DFT results

According to r²SCAN, Bi2Te in No. 164 has a light transmittance τ_v of a layer of thickness 10 nm under daylight illumination of 8 %, a −ε′/ε″ (532 nm) of 0.12, a reflectance at 532 nm of 68 % and a reflectance contrast between polarisations at 532 nm of 3 points.
At the r2SCAN+rVV10 level, Ba2O6SbSn in No. 160 shows a light transmittance τ_v of a layer of thickness 10 nm under daylight illumination of 52 %, a −ε′/ε″ (633 nm) of 0.00, a reflectance at 633 nm of 31 %, a reflectance contrast between polarisations at 633 nm of 5 points, a mean imaginary relative permittivity ε″ due to interband transitions in the 800–2500 nm range of 0.0 and a volume-normalized absorption cross-section of a small spherical particle in water, averaged over λ = 700–1350 nm of 0.1 μm² per μm³.
At the r2SCAN+rVV10 level, Cu2ZnGeTe3S in Cm shows a light transmittance τ_v of a layer of thickness 10 nm under daylight illumination of 54 %, a −ε′/ε″ (633 nm) of 0.00, a reflectance at 633 nm of 29 %, a reflectance contrast between polarisations at 633 nm of 3 points, a mean imaginary relative permittivity ε″ due to interband transitions in the 800–2500 nm range of 6.1 and a volume-normalized absorption cross-section of a small spherical particle in water, averaged over λ = 700–1350 nm of 4.0 μm² per μm³.
At the r2SCAN+rVV10 level, As2Ta in No. 12 shows a light transmittance τ_v of a layer of thickness 10 nm under daylight illumination of 22 %, a −ε′/ε″ (633 nm) of 0.00, a reflectance at 633 nm of 46 % and a reflectance contrast between polarisations at 633 nm of 5 points.
At the r2SCAN+D4 level, Se5Ti in No. 11 shows a light transmittance τ_v of a layer of thickness 10 nm under daylight illumination of 45 %, a hyperbolic bandwidth of 0.00 eV, a CIELAB chroma of 8, a CIELAB L* of 70, a CIELAB a* of 3 and a colour coordinate b* of 8.
At the r²SCAN level, LaNiO2 in No. 123 shows a light transmittance τ_v of a layer of thickness 10 nm under daylight illumination of 66 %, a −ε′/ε″ (633 nm) of 0.00, a reflectance at 633 nm of 23 %, a reflectance contrast between polarisations at 633 nm of 2 points and a red-green coordinate a* minus yellow-blue coordinate b* of 10.
According to r²SCAN, Sc4Si3 in I-43d has a light transmittance τ_v of a layer of thickness 10 nm under daylight illumination of 27 %, a −ε′/ε″ (633 nm) of 0.00, a reflectance at 633 nm of 49 %, a reflectance contrast between polarisations at 633 nm of 0 points, a mean imaginary relative permittivity ε″ due to interband transitions in the 800–2500 nm range of 33.1 and a volume-normalized absorption cross-section of a small spherical particle in water, averaged over λ = 700–1350 nm of 4.9 μm² per μm³.
At the r²SCAN level, Cd4Pr2Ru in No. 129 shows a light transmittance τ_v of a layer of thickness 10 nm under daylight illumination of 18 %, a −ε′/ε″ (633 nm) of 0.00, a reflectance at 633 nm of 55 %, a reflectance contrast between polarisations at 633 nm of 1 points, a mean imaginary relative permittivity ε″ due to interband transitions in the 800–2500 nm range of 30.6 and a volume-normalized absorption cross-section of a small spherical particle in water, averaged over λ = 700–1350 nm of 3.4 μm² per μm³.
At the r²SCAN level, C3Ca2 in No. 220 shows a light transmittance τ_v of a layer of thickness 10 nm under daylight illumination of 89 %, a −ε′/ε″ (633 nm) of 0.88, a reflectance at 633 nm of 54 % and a reflectance contrast between polarisations at 633 nm of 0 points.
At the r2SCAN+rVV10 level, LaO3Sr2 in No. 166 shows a light transmittance τ_v of a layer of thickness 10 nm under daylight illumination of 84 %, a −ε′/ε″ (633 nm) of 0.00, a reflectance at 633 nm of 9 %, a reflectance contrast between polarisations at 633 nm of 12 points, a mean imaginary relative permittivity ε″ due to interband transitions in the 800–2500 nm range of 4.0 and a volume-normalized absorption cross-section of a small spherical particle in water, averaged over λ = 700–1350 nm of 9.9 μm² per μm³.
At the r²SCAN level, orthorhombic LaO3Ti in No. 62 shows a light transmittance τ_v of a layer of thickness 10 nm under daylight illumination of 77 %, a −ε′/ε″ (633 nm) of 0.00, a reflectance at 633 nm of 15 %, a reflectance contrast between polarisations at 633 nm of 4 points, a mean imaginary relative permittivity ε″ due to interband transitions in the 800–2500 nm range of 11.6 and a volume-normalized absorption cross-section of a small spherical particle in water, averaged over λ = 700–1350 nm of 13.7 μm² per μm³.
According to r2SCAN+rVV10, Bi8PbSe in No. 44 has a light transmittance τ_v of a layer of thickness 10 nm under daylight illumination of 13 %, a −ε′/ε″ (633 nm) of 0.75, a reflectance at 633 nm of 79 %, a reflectance contrast between polarisations at 633 nm of 13 points, a mean imaginary relative permittivity ε″ due to interband transitions in the 800–2500 nm range of 80.9 and a volume-normalized absorption cross-section of a small spherical particle in water, averaged over λ = 700–1350 nm of 1.7 μm² per μm³.
According to r2SCAN+rVV10, Ga2BiSb in I-42d has a light transmittance τ_v of a layer of thickness 10 nm under daylight illumination of 32 %, a −ε′/ε″ (633 nm) of 0.00, a reflectance at 633 nm of 46 %, a reflectance contrast between polarisations at 633 nm of 2 points and a red-green coordinate a* minus yellow-blue coordinate b* of 4.0.
According to r²SCAN, B20 CoSi in No. 198 has a light transmittance τ_v of a layer of thickness 10 nm under daylight illumination of 28 %, a −ε′/ε″ (633 nm) of 0.00, a reflectance at 633 nm of 42 %, a reflectance contrast between polarisations at 633 nm of 0 points, a mean imaginary relative permittivity ε″ due to interband transitions in the 800–2500 nm range of 27.6 and a volume-normalized absorption cross-section of a small spherical particle in water, averaged over λ = 700–1350 nm of 5.2 μm² per μm³.
At the r²SCAN level, As3Ca5 in No. 193 shows a light transmittance τ_v of a layer of thickness 10 nm under daylight illumination of 50 %, a −ε′/ε″ (555 nm) of 0.00, a reflectance at 555 nm of 33 % and a reflectance contrast between polarisations at 555 nm of 1 points.
According to r2SCAN+rVV10, Hg5SeTe4 in No. 160 has a light transmittance τ_v of a layer of thickness 10 nm under daylight illumination of 37 %, a −ε′/ε″ (633 nm) of 0.00, a reflectance at 633 nm of 40 % and a reflectance contrast between polarisations at 633 nm of 1 points.
According to r2SCAN+rVV10, BiSb2Te3 in P-3m1 has a light transmittance τ_v of a layer of thickness 10 nm under daylight illumination of 7 %, a −ε′/ε″ (633 nm) of 0.00, a reflectance at 633 nm of 70 %, a reflectance contrast between polarisations at 633 nm of 2 points, a mean imaginary relative permittivity ε″ due to interband transitions in the 800–2500 nm range of 28.1 and a volume-normalized absorption cross-section of a small spherical particle in water, averaged over λ = 700–1350 nm of 1.6 μm² per μm³.